Formula  Space group  Functional  Conduction-band effective mass [m_e]
barium calcium gallium oxide BaCaGa4O8  P-31m  DFT (r2SCAN)  0.37
MgIn2GeO6  R3  DFT (r2SCAN)  0.27
potassium cadmium oxide K2CdO2  Pbcn  DFT (r2SCAN)  0.43
potassium yttrium vanadium bromide KYVBr6  P-31c  r2SCAN+U+rVV10  9.20
YScCmSbO7  Imma  DFT (r2SCAN)  0.56
yttrium bismuth iron oxide YBi2FeO6  R3  r2SCAN+U  29.00
C14H17N5  P-1  r2SCAN+rVV10  2.10
strontium lead hafnium oxide SrPbHf2O6  Imm2  DFT (r2SCAN)  0.51
rubidium copper cadmium chloride Rb2Cu2CdCl6  C2/m  r2SCAN+rVV10  0.41
Ba2Eu(AsO4)2  R-3m  DFT (r2SCAN)  0.43
silver mercury oxide AgHg5O6  P-1  r2SCAN+rVV10  1.50
cesium holmium yttrium selenide Cs3HoY2Se6  C2/m  r2SCAN+rVV10  0.47
thallium manganese scandium selenide TlMnScSe3  Cmcm  r2SCAN+rVV10  2.20
ScPO4  Cmcm  DFT (r2SCAN)  1.50
Ag8SiS6  Pmn21  DFT (r2SCAN)  0.19
potassium calcium cadmium fluoride KCaCd2F8  Pmmm  DFT (r2SCAN)  2.70
BaB2S4  P21/c  DFT (r2SCAN)  1.10
YPaN2Te  I4mm  DFT (r2SCAN)  2.40
Mn(NH3)2Br2  C2/m  r2SCAN+U+rVV10  0.37
Na4MgGe2S6  C2  DFT (r2SCAN)  1.00
MnCl2·2H2O  C2/m  r2SCAN+U+rVV10  0.44
C6H7BrClN  P-1  r2SCAN+rVV10  4.40
palladium tin sulfide PdSnS4  C2/m  r2SCAN+rVV10  0.69
cesium niobium chloride CsNbCl6  C2/c  r2SCAN+rVV10  5.30
Na3ScSb2S6  C2/m  DFT (r2SCAN)  0.61
LiInTeS  Cc  r2SCAN+rVV10  0.29
Sr2VO(PO4)2  Cc  r2SCAN+U  2.90
RbIBr  I4/mmm  r2SCAN+rVV10  0.83
Cs2ThCl4F2  C2/m  r2SCAN+rVV10  16.00
sodium uranium chloride Na3UCl7  P1  r2SCAN+U  39.00
Cd2As3I  C2/c  r2SCAN+rVV10  0.29
cesium yttrium mercury selenide CsYHgSe3  Cmcm  r2SCAN+rVV10  0.30